Formula	Symmetry	Theory	Remark	Spin polarisation of the current along its most favourable direction [%]	Maximum altermagnetic spin splitting [eV]	Average altermagnetic spin splitting [eV]
copper zinc tungsten oxide (CuZnW₂O₈)	No. 1	r2SCAN+U	not an altermagnet	0.00	0.00	0.000
magnesium iron titanium oxide (MgFeTi₄O₁₀)	No. 38	r2SCAN+U	not an altermagnet	0.00	0.00	0.000
Fe3Co4Ge2	P-3m1	r2SCAN	not an altermagnet	0.00	0.00	0.000
farringtonite-type Co₃(PO₄)₂	No. 14	r2SCAN+U+rVV10	not an altermagnet	0.00	0.00	0.000
NaCe(SO₄)₂·H₂O	No. 145	r2SCAN+U	not an altermagnet	0.00	0.00	0.000
gadolinium bismuth oxide (Gd₃BiO₃)	No. 12	r2SCAN	not an altermagnet	0.00	0.00	0.000
ilmenite-type MnSnO₃	-	r2SCAN	not an altermagnet	0.00	0.00	0.000
beta-NiC₂O₄	-	r2SCAN+U	not an altermagnet	0.00	0.00	0.000
Sr₂CrSbO₆	No. 12	r2SCAN+U	not an altermagnet	0.00	0.00	0.000
MnNi₇ intermetallic	No. 123	r2SCAN	not an altermagnet	0.00	0.00	0.000
Mn₁₃Fe₂ intermetallic	No. 2	r2SCAN	not an altermagnet	0.00	0.00	0.000
SrMn2F6	P-31m	r2SCAN+U	not an altermagnet	0.00	0.00	0.000
Bi5V2O12	C2	r2SCAN+U	not an altermagnet	0.00	0.00	0.000
antiperovskite Co₃SnC	-	r2SCAN	not an altermagnet	0.00	0.00	0.000
tin vanadium oxide (SnVO₂)	No. 12	r2SCAN	not an altermagnet	0.00	0.00	0.000
CaF2-type FeSi₂	-	r2SCAN	not an altermagnet	0.00	0.00	0.000
Ba3VO6	Cmc21	r2SCAN+U	not an altermagnet	0.00	0.00	0.000
Mn₂Rh intermetallic	No. 139	r2SCAN	not an altermagnet	0.00	0.00	0.000
manganese nitride (Mn₆N)	No. 12	r2SCAN	not an altermagnet	0.00	0.00	0.000
KBaCoH6	F-43m	r2SCAN	not an altermagnet	0.00	0.00	0.000
V₄O₅F₇	No. 1	r2SCAN+U	not an altermagnet	0.00	0.00	0.000
Ni₆(P₃O₁₀)(P₂O₇)₂	No. 11	r2SCAN+U	not an altermagnet	0.00	0.00	0.000
Mn6SiB2	Immm	r2SCAN	not an altermagnet	0.00	0.00	0.000
Magnéli phase V₅O₉	-	r2SCAN+U	not an altermagnet	0.00	0.00	0.000